{"compound": "gas-phase abstraction Ru(cymene)(tmm) + F → Ru(cyclo[C(C(CH3)2)CHCHC(CH3)CHCH])(tmm) + HF", "system": "cymene: p-cymene, tmm: trimethylenemethane", "method": "ωB97X-D3(BJ)", "298 K reaction entropy at 1 bar [J/(mol K)]": 20.7, "zero-point energy correction to the reaction enthalpy [kJ/mol]": -12.6}
{"compound": "gas-phase formation of Zr(NH2)2Cl2 and HCl from Zr(NH2)Cl3 and NH3 by protonolysis", "method": "ωB97X-D3(BJ)", "298 K reaction entropy at 1 bar [J/(mol K)]": -15.3, "zero-point energy correction to the reaction enthalpy [kJ/mol]": -10.1}
{"compound": "GeH3 + OH abstraction channel of the gas-phase O + GeH4 reaction", "method": "ωB97X-D3(BJ)", "298 K reaction entropy at 1 bar [J/(mol K)]": 35.1, "zero-point energy correction to the reaction enthalpy [kJ/mol]": -3.3}
{"compound": "the gas-phase oxidative addition CoH(PF3)3 + CH3CH2I → CoH(C2H5)I(PF3)3", "method": "ωB97X-D3(BJ)", "remark": "a species has a lower, rearranged form; the path may end in a higher isomer of the product; a species is a high-lying singlet, not what would really form", "298 K reaction entropy at 1 bar [J/(mol K)]": -212.8, "zero-point energy correction to the reaction enthalpy [kJ/mol]": 9.3}
{"compound": "exchange reaction Si(OCH3)4(g) + AlCl3(g) → SiCl(OCH3)3(g) + Al(CH3O)Cl2(g)", "method": "ωB97X-D3(BJ)", "298 K reaction entropy at 1 bar [J/(mol K)]": 17.7, "zero-point energy correction to the reaction enthalpy [kJ/mol]": -0.2}
{"compound": "the gas-phase protolysis Zr(OH)2Cl2 + H2O → Zr(OH)3Cl + HCl", "method": "ωB97X-D3(BJ)", "298 K reaction entropy at 1 bar [J/(mol K)]": 5.5, "zero-point energy correction to the reaction enthalpy [kJ/mol]": -9.9}
{"compound": "vapor-phase conversion of IrCl3 to Ir(N(CH3)2)Cl2 by protonolysis with HN(CH3)2 (byproduct HCl)", "method": "ωB97X-D3(BJ)", "298 K reaction entropy at 1 bar [J/(mol K)]": -38.0, "zero-point energy correction to the reaction enthalpy [kJ/mol]": -11.4}
{"compound": "gas-phase reaction Hf(CH3O)(MeCp)2(CH3) + cyclo[OSiH2OSiH2OSiH2] → Hf(OSiH2OSiH2OSiH2OCH3)(MeCp)2(CH3)", "system": "second reactant: a molecular model of a siloxane ring of three Si; surface modeled: silica", "method": "ωB97X-D3(BJ)", "298 K reaction entropy at 1 bar [J/(mol K)]": -168.1, "zero-point energy correction to the reaction enthalpy [kJ/mol]": 5.0}
{"compound": "gas-phase addition MoO2Br2 + SiCl(CH3)3 → MoO(Si(CH3)3(O))Br2Cl", "method": "ωB97X-D3(BJ)", "298 K reaction entropy at 1 bar [J/(mol K)]": -172.9, "zero-point energy correction to the reaction enthalpy [kJ/mol]": 3.7}
{"compound": "gas-phase formation of Mo(OOH)I3 and HI from MoI4 and H2O2 by protonolysis", "method": "ωB97X-D3(BJ)", "298 K reaction entropy at 1 bar [J/(mol K)]": 2.5, "zero-point energy correction to the reaction enthalpy [kJ/mol]": -10.8}
{"compound": "gas-phase ligand exchange SiH2I2 + Al(N(CH3)2)3 → SiHI2N(CH3)2 + AlH(N(CH3)2)2", "method": "ωB97X-D3(BJ)", "298 K reaction entropy at 1 bar [J/(mol K)]": 23.8, "zero-point energy correction to the reaction enthalpy [kJ/mol]": -1.2}
{"compound": "vapor-phase conversion of Ti(CH3)Cl3 to Ti(CH3N(CH3)NH)(CH3)Cl2 by protonolysis with (CH3)2NNH2 (byproduct HCl)", "method": "ωB97X-D3(BJ)", "298 K reaction entropy at 1 bar [J/(mol K)]": -27.9, "zero-point energy correction to the reaction enthalpy [kJ/mol]": -13.2}
{"compound": "insertion reaction SiH(CH3)3 + SiHCl → CH3SiH(CH3)SiHClCH3 in the gas phase", "method": "ωB97X-D3(BJ)", "298 K reaction entropy at 1 bar [J/(mol K)]": -153.1, "zero-point energy correction to the reaction enthalpy [kJ/mol]": 10.5}
{"compound": "gas-phase protolysis Mo((CH3)3CN)2(N(CH3)2)2 + HCOOH → Mo((CH3)3CN)2(N(CH3)2)(HCOO) + HN(CH3)2", "method": "ωB97X-D3(BJ)", "298 K reaction entropy at 1 bar [J/(mol K)]": -11.7, "zero-point energy correction to the reaction enthalpy [kJ/mol]": 4.7}
{"compound": "oxidative addition RuH2(PF3)3(g) + SiH4(g) → RuH3(SiH3)(PF3)3(g)", "method": "ωB97X-D3(BJ)", "remark": "an atom bridges the metal and another atom in the product; the path may end in a higher isomer of the product", "298 K reaction entropy at 1 bar [J/(mol K)]": -149.2, "zero-point energy correction to the reaction enthalpy [kJ/mol]": 8.3}
{"compound": "vapor-phase conversion of GaF3 to Ga((CH3)3CNH)F2 by protonolysis with (CH3)3CNH2 (byproduct HF)", "method": "ωB97X-D3(BJ)", "298 K reaction entropy at 1 bar [J/(mol K)]": -10.3, "zero-point energy correction to the reaction enthalpy [kJ/mol]": -7.8}
{"compound": "the gas-phase abstraction Si(CH3)3(N(CH3)2) + NH2 → Si(CH2)(CH3)2(N(CH3)2) + NH3", "method": "ωB97X-D3(BJ)", "298 K reaction entropy at 1 bar [J/(mol K)]": 5.4, "zero-point energy correction to the reaction enthalpy [kJ/mol]": 4.3}
{"compound": "the gas-phase ligand exchange GaF3 + SnCl4 → GaClF2 + SnCl3F", "method": "ωB97X-D3(BJ)", "298 K reaction entropy at 1 bar [J/(mol K)]": 22.2, "zero-point energy correction to the reaction enthalpy [kJ/mol]": 0.0}
{"compound": "gas-phase formation of BBr2N(CH3)2 and HBr from BBr3 and HN(CH3)2 by protonolysis", "method": "ωB97X-D3(BJ)", "298 K reaction entropy at 1 bar [J/(mol K)]": -20.1, "zero-point energy correction to the reaction enthalpy [kJ/mol]": -8.1}
{"compound": "gas-phase abstraction Rh(EtCp)(chd) + CH3 → Rh(cyclo[C(CH2CH2)CHCHCHCH])(chd) + CH4", "system": "chd: 1,3-cyclohexadiene", "method": "ωB97X-D3(BJ)", "298 K reaction entropy at 1 bar [J/(mol K)]": -1.4, "zero-point energy correction to the reaction enthalpy [kJ/mol]": 0.0}
{"compound": "gas-phase reaction Ru(acac)2(CO) + C6H5OH → RuH(OC6H5)(acac)2(CO)", "system": "second reactant: a molecular model of a phenolic hydroxyl; surface modeled: an oxidised carbon mask, or a resist; acac: acetylacetonate", "method": "ωB97X-D3(BJ)", "remark": "a species has a lower, rearranged form; the path may end in a higher isomer of the product; a species is a high-lying triplet, not what would really form", "298 K reaction entropy at 1 bar [J/(mol K)]": -149.0, "zero-point energy correction to the reaction enthalpy [kJ/mol]": -11.8}
{"compound": "gas-phase protolysis MgCp2 + HCl → MgCpCl + CpH", "method": "ωB97X-D3(BJ)", "298 K reaction entropy at 1 bar [J/(mol K)]": 33.6, "zero-point energy correction to the reaction enthalpy [kJ/mol]": 9.8}
{"compound": "gas-phase abstraction from RhH(CO)4 by CF3 to form Rh(CO)4 and CHF3", "method": "ωB97X-D3(BJ)", "298 K reaction entropy at 1 bar [J/(mol K)]": 0.9, "zero-point energy correction to the reaction enthalpy [kJ/mol]": 10.6}
{"compound": "the gas-phase oxidative addition CoH(PF3)3 + SiH2Cl2 → CoH(SiH2Cl)Cl(PF3)3", "method": "ωB97X-D3(BJ)", "remark": "an atom bridges the metal and another atom in the product", "298 K reaction entropy at 1 bar [J/(mol K)]": -190.0, "zero-point energy correction to the reaction enthalpy [kJ/mol]": 7.6}
{"compound": "gas-phase oxidative addition Mo(EtCp)2 + CH3CH2I → Mo(C2H5)(EtCp)2I", "method": "ωB97X-D3(BJ)", "298 K reaction entropy at 1 bar [J/(mol K)]": -213.5, "zero-point energy correction to the reaction enthalpy [kJ/mol]": 14.6}
{"compound": "gas-phase reaction HfCpCl3 → HfCl3 + Cp", "method": "PBE0-D3(BJ)", "remark": "not checked against measurements", "ΔS_reaction (T = 298 K, P = 1 bar) [J/(mol K)]": 186}
{"compound": "the gas-phase protolysis RuCl2(CO)3 + HI → RuClI(CO)3 + HCl", "method": "ωB97X-D3(BJ)", "298 K reaction entropy at 1 bar [J/(mol K)]": 1.3, "zero-point energy correction to the reaction enthalpy [kJ/mol]": 2.0}
{"compound": "gas-phase protolysis Ti(N(CH3)2)3Cp + HCOOH → Ti(N(CH3)2)2(HCOO)Cp + HN(CH3)2", "method": "ωB97X-D3(BJ)", "298 K reaction entropy at 1 bar [J/(mol K)]": -15.3, "zero-point energy correction to the reaction enthalpy [kJ/mol]": 5.4}
{"compound": "gas-phase reaction WCl5 + Si(OH)(NH2)3 → W(OSi(NH2)3)Cl4 + HCl", "system": "second reactant: a molecular model of a silanol on nitride; surface modeled: silicon nitride", "method": "ωB97X-D3(BJ)", "remark": "the new group bends back onto the metal, which a surface may not allow", "298 K reaction entropy at 1 bar [J/(mol K)]": -48.3, "zero-point energy correction to the reaction enthalpy [kJ/mol]": -4.0}
{"compound": "gas-phase protolysis TaH3Cp2 + CH3CH2OH → TaH3(CH3CH2O)Cp + CpH", "method": "ωB97X-D3(BJ)", "298 K reaction entropy at 1 bar [J/(mol K)]": 46.5, "zero-point energy correction to the reaction enthalpy [kJ/mol]": -8.4}
{"compound": "the gas-phase ligand exchange Ta(CH3)3Cl2 + SiH3N(CH3)2 → Ta(N(CH3)2)(CH3)2Cl2 + SiH3CH3", "method": "ωB97X-D3(BJ)", "298 K reaction entropy at 1 bar [J/(mol K)]": -13.1, "zero-point energy correction to the reaction enthalpy [kJ/mol]": 2.8}
{"compound": "gas-phase formation of BBr2OCH(CH3)2 and HBr from BBr3 and CH3CH(CH3)OH by protonolysis", "method": "ωB97X-D3(BJ)", "298 K reaction entropy at 1 bar [J/(mol K)]": -20.3, "zero-point energy correction to the reaction enthalpy [kJ/mol]": -7.8}